Computed values

compound, space group, system, measured, functional, remark, result
Al3 As1 In1 Sb3, R3m, at the lattice parameters of InAl3PSb3, -, PBEsol, -, computed band gap 0.43 eV
ordered TiS1.5Se0.5, P3m1, -, -, rev-vdW-DF2, -, density of states N(E) averaged over approximately EF ± 0.2 eV 0.542 states/eV per atom
Fr2 H6 Sn1, P-3m1, -, -, PBEsol, -, B0 17 GPa
Co7 Fe2 Pt3, Cm, -, -, HSE12s, -, density of states N(E) averaged over approximately EF ± 0.4 eV 0.277 states/eV per atom; spin polarisation near the Fermi level -28.10 %; maximum local spin moment 3.572 μB
Cu2 Fe1 Ga1 O4, P-6m2, -, "CuGa0.5Fe0.5O2 (alloy, delafossite, R-3m): optical gap = 3.4 eV (film, direct)", HSE06, -, computed band gap 1.78 eV
Hf1 Sn4 Ti1 Zr4, P4/m, -, -, r2SCAN, doubtful, density of states N(E) averaged over approximately EF ± 0.2 eV 0.818 states/eV per atom
Nb1 Ti1 Zn4, F-43m, -4.5% (001) biaxial strain, -, LDA, -, density of states N(E) averaged over approximately EF ± 0.2 eV 0.998 states/eV per atom
bcc rubidium, -, -, "C44 = 1.71 GPa (cubic, single crystal, 170 K), Poisson's ratio = 0.3 (bcc)", r2SCAN+rVV10, -, C44 1.83 GPa; Voigt-Reuss-Hill Poisson ratio ν_VRH 0.334